| compound | symmetry | system | theory | remark | result |
|---|---|---|---|---|---|
| gas-phase reaction WO(OtBu)4 → WO(OH)(OtBu)3 + Me2C=CH2 | - | - | transition-state theory on ωB97M-V | not checked against measurements | log10 of the high-pressure rate constant in s⁻¹ (200 °C) -6.7; log10 of the high-pressure rate constant in s⁻¹ (300 °C) -3.0; log10 of the high-pressure rate constant in s⁻¹ (400 °C) -0.4 |
| gaseous Si(CF3)4 | - | name: tetrakis(trifluoromethyl)silane | B2GP-PLYP-D3(BJ)//ωB97X-D3(BJ) | - | adiabatic electron affinity 1.34 eV |
| single W adatom on a 1-ML pseudomorphic W film on Ru(0001) | - | - | r²SCAN+rVV10 | this method missed its lab check on metal adatoms; the added element's arrangement is assumed | adsorption energy from the free atom (negative if bound) -6.934 eV |
| onefold-coordinated O atom bonded to a single Si near the interface of amorphous SiO$_{2}$ on monolayer MoS$_{2}$ | - | d$_{int}$ = 0.5 Å (in a-SiO$_{2}$, from interface #1) | HSE06+D3(BJ) | one site in one model; a metastable level; includes a wider rearrangement of the stack; not converged with the cell's size; this method missed its lab check; includes rebonding | vertical level above valence band of monolayer MoS2 (charge 0 to -1) 1.62 eV; relaxation energy after the vertical transition (charge 0 to -1) 0.84 eV; vertical level above valence band of monolayer MoS2 (charge -1 to 0) 0.23 eV; relaxation energy after the vertical transition (charge -1 to 0) 0.55 eV; mass-weighted displacement ΔQ between the charge states (0/-1) 73.9 amu^½ Å |
| gas-phase reaction NiHF → Ni + HF | - | - | ωB97M-V//PBE0-D3(BJ) | not checked against measurements | activation enthalpy at 298 K (one step) 198.4 kJ/mol; Gibbs energy of activation at 298 K and 1 bar (one step) 198 kJ/mol; Gibbs energy of activation at 500 K and 1 bar (one step) 198 kJ/mol; Gibbs energy of activation at 700 K and 1 bar (one step) 199 kJ/mol |
| OH-terminated amorphous HfO$_{2}$ (6.7 OH nm⁻²) | - | reaction O-[C3H9Si]* + MoO2Cl2 → O-MoOCl2(O[C3H9Si])* at a full inhibitor layer of (dimethylamino)trimethylsilane (bound by SiMe3(NMe2) + H* → SiC3H9* + C2H7N; 2.5 per nm²), supercell area of 1.19 nm² | optB88-vdW//r²SCAN+rVV10 | not checked against measurements; an unconfirmed saddle; one patch of a glass that a learned potential made | transition-state energy (relative to the separated reactants) 0.30 eV; activation barrier (from the adsorbed state) 1.39 eV |
| gas-phase electron-impact dissociative ionization AsO$_{2}$H + e⁻ → As(O)H⁺ (rearranged) + O + 2e⁻ | - | - | r²SCAN-D4//ωB97X-D3(BJ) | not checked against measurements | thermochemical threshold energy at 0 K 12.02 eV |
| AlN (wurtzite), Sb content 25% of cation sites | - | stress-free, Al$_{36}$Sb$_{12}$N$_{48}$ SQS supercell, one configuration | LDA | the same calculation in r2SCAN+rVV10 missed its lab check | optical permittivity perpendicular to c 7.79; optical permittivity along c 8.74 |
| TiAl$_{3}$ | I4/mmm | B hopping between interstitial positions | RPBE on rescaled r²SCAN geometries | not checked against measurements | migration barrier for diffusion in three dimensions (without zero-point energy) 1.85 eV; migration barrier for diffusion in three dimensions (with zero-point energy from r2SCAN) 1.79 eV |
| monoclinic (P21/c) HfO2 with Cr on 12.5% of the cation sites and compensating vacancies on 3.12% of the O sites | - | stress-free, one quasi-random Hf28Cr4O62 cell | PBEsol | the gap is narrow, which makes responses unsure | mean static permittivity (at fixed strain) 17.6; lowest principal static permittivity (at fixed strain) 15.1; middle principal static permittivity (at fixed strain) 18.4; highest principal static permittivity (at fixed strain) 19.4 |
| parallel InSe homobilayer undergoing a sliding-induced stacking transition from AbbA BccB to AbbA CaaC | - | site letters run upward through the stack, cations lowercase and anions uppercase | rev-vdW-DF2 | not checked against measurements; sensitive to the choice of valence shells | energy of a shear domain wall (Frenkel-Kontorova model) 0.634 eV/nm; energy of a tensile domain wall (Frenkel-Kontorova model) 1.047 eV/nm; width of a tensile domain wall (Frenkel-Kontorova model) 5.59 nm |
| amorphous GaZnO_x (Ga/Zn = 2/1) | - | Zn atom (bonded to 4 O; 3.11 Å from the defect) at an O vacancy holding two H (charge 0; as two H on metals; the missing O was bonded to 3 Ga; nearest metals Ga at 1.9 Å, Ga at 2.0 Å, Ga at 2.4 Å, Ga at 3.3 Å and Ga at 3.4 Å) | LAK on r²SCAN geometries | such values missed their lab check; a learned potential made the glass | quadrupole coupling C_Q of ⁶⁷Zn 17.1 MHz |